crystal & space group & method & result \\
\hline
tetragonal La$_{2}$AuGa$_{4}$Al$_{3}$ & No. 115 & r²SCAN & nearest neighbours (Ga–Al) 2.49 Å; nearest neighbours (Au–Ga) 2.63 Å; nearest neighbours (La–Ga) 3.33 Å \\
tetragonal Ni$_{4}$Zn & No. 87 & r²SCAN & net magnetic moment 0.43 μB per atom \\
tetragonal SrMgPdSn$_{2}$ & No. 119 & r²SCAN & interband ε2 (3 eV) 8.9; interband ε2 (5 eV) 6.4 \\
monoclinic Ba$_{2}$SrNbO$_{6}$ & No. 12 & r²SCAN & resistivity times mean free path along worst axis 68.6 ×10⁻¹⁶ Ω m²; spin polarisation of current -100 % \\
Ba4Te3Se & Cmmm & r2SCAN+rVV10 & shear modulus 19.7 GPa; Young's modulus 49.5 GPa; Poisson ratio 0.26; density 5.07 g/cm³; hydrostatic bulk modulus 34.1 GPa; universal anisotropy index 1.4 \\
Li2CaPaSe4 & I-4m2 & r²SCAN & nearest neighbours (Pa–Se) 2.81 Å; nearest neighbours (Ca–Se) 2.89 Å; nearest neighbours (Li–Se) 2.89 Å \\
La2MgNiO6 & C2/m & r2SCAN+U & hole mass (along b) 1.4 m_e; hole mass (at 4° from c) 5.4 m_e; hole mass (at 4° from the normal to the bc plane) 6.1 m_e \\
orthorhombic Mg$_{5}$Ag$_{2}$In$_{4}$ & No. 55 & r²SCAN & mean Bader charge (Mg) 1.51 e; mean Bader charge (Ag) -1.57 e; mean Bader charge (In) -1.10 e \\
tetragonal CaCu$_{2}$BS$_{4}$ & No. 121 & r²SCAN & electrons per atom (filled shells, Cu 3d) 9.6; band centre from the Fermi level (filled shells, Cu 3d) -2.44 eV; electrons per atom (filled shells, B 2p) 2.3; electrons per atom (filled shells, S 3p) 4.8; band centre from the Fermi level (filled shells, S 3p) -3.74 eV \\
tetragonal Ca$_{5}$Pd$_{4}$Zn & No. 123 & r²SCAN & volume 22.0 Å³ per atom \\
Zr2FePdBi2 & I-42d & r²SCAN & bulk over shear modulus 2.32; longitudinal sound speed 4.42 km/s; transverse sound speed 2.31 km/s; mean sound speed 2.59 km/s; Debye temperature 278 K; minimum lattice thermal conductivity 0.66 W/(m K) \\
rhombohedral ScTaP$_{2}$ & No. 160 & r²SCAN & formation energy -1.28 eV per atom \\